Calculated properties

crystal  symmetry  system  functional  largest on-site spin moment [Bohr magnetons]
Ca2VO4  Pbam  (010) surface, 13.7 Å film  GGA-PBEsol  0.814